Calculated properties

| compound | space group | theory | result | measured |
|---|---|---|---|---|
| CuSb2Se4 | P-3m1 | DFT (PBE) | calculated density 5.49 g/cm3; E_compound − E_competing phases 19 meV/atom; cohesive energy per atom 2.98 eV atom⁻¹; total density of states (TDOS) at E_F 0.37 per eV per atom | - |
| K4SnO4 (potassium orthostannate) | P-1, #2 | r2SCAN meta-GGA | calculated density 3.13 g/cm3; E_compound − E_competing phases -99 meV/atom; cohesive energy per atom 3.68 eV atom⁻¹ | density 3.12 g/cm³ |
| ZnIr2Se4 (zinc iridium selenide) | Fd-3m, #227 | r2SCAN meta-GGA | calculated density 8.79 g/cm3; E_compound − E_competing phases 25 meV/atom; cohesive energy per atom 4.18 eV atom⁻¹ | - |
| CaBe2Ge2-type Ni2NdAs2 | - | r2SCAN meta-GGA | calculated density 8.28 g/cm3; E_compound − E_competing phases -7 meV/atom; total density of states (TDOS) at E_F 0.35 per eV per atom | - |
| RbSbF6 | R-3 | r2SCAN+rVV10 | calculated density 4.35 g/cm3; E_compound − E_competing phases -271 meV/atom; cohesive energy per atom 3.95 eV atom⁻¹ | - |
| PtLaGeSi2 | P4/nmm, #129 | DFT (PBEsol) | calculated density 8.33 g/cm3; total density of states (TDOS) at E_F 0.20 per eV per atom | - |
| WOs2 intermetallic | Cmcm, #63 | r2SCAN meta-GGA | calculated density 21.32 g/cm3; E_compound − E_competing phases 104 meV/atom; cohesive energy per atom 8.01 eV atom⁻¹; total density of states (TDOS) at E_F 0.75 per eV per atom | - |
| scheelite-type thallium pertechnetate | - | r2SCAN meta-GGA | calculated density 5.66 g/cm3; E_compound − E_competing phases -123 meV/atom; cohesive energy per atom 4.75 eV atom⁻¹ | - |